compound  symmetry  case  functional  calculated band gap in the cell [eV]
MgHgZn2S4  I-4, #82  light: 450, lifetime: 1, gap: HSE06, bands: semilocal  HSE06, with r2SCAN's spin-orbit correction  2.59